[LC-ωPBE-D3(BJ)/SMD//B3LYP-D4 with no outer waters and a literature proton hydration energy] one-electron reduction of [Cu(C4H2O4)(H2O)3] in water, yielding [Cu(C4H2O4)(H2O)2]⁻ plus free H2O, ligand, in any protonation state: maleate (remark: the same calculation in ωB97M-V/SMD missed its lab check; the method's mean absolute error on like measurements is 0.44 V): E°_red (vs. SHE) = 0.19 V
[PBE0-D3(BJ)/SMD//B3LYP-D4 with no outer waters] half-reaction [WOF(OH)2(H2O)2](aq) + H⁺(aq) + e⁻ ⇌ [WF(OH)3(H2O)2](aq) (remark: the same calculation in ωB97M-V/SMD missed its lab check; the method's mean absolute error on like measurements is 0.38 V): E°_red (vs. SHE) = -0.93 V